{"compound": "bixbyite indium(III) oxide", "space_group": "Ia-3", "system": "(001) biaxial strain, ε = -1%", "method": "GGA-PBEsol", "total energy per atom referenced to zero strain [meV atom⁻¹]": 2.177, "average in-plane stress (tensile positive) [GPa]": -2.432}
{"compound": "ordered Hf0.5Ti0.5O2", "space_group": "I-4m2", "system": "(001) biaxial strain, ε = +1.6%", "method": "LDA", "total energy per atom referenced to zero strain [meV atom⁻¹]": 5.739, "average in-plane stress (tensile positive) [GPa]": 4.867}
{"compound": "Ba3ZrTi2O9", "space_group": "Pmm2", "system": "under +2.25% shear between [010] and [100]", "method": "rigid-ion Morse (force field)", "remark": "doubtful", "total energy per atom referenced to zero strain [meV atom⁻¹]": 2.349, "shear component of the stress tensor [GPa]": 2.473}
{"compound": "GeSi2O6", "space_group": "C2", "system": "(010) biaxial strain, ε = +0.5%", "method": "GGA-PBE", "total energy per atom referenced to zero strain [meV atom⁻¹]": 0.127, "average in-plane stress (tensile positive) [GPa]": 0.531}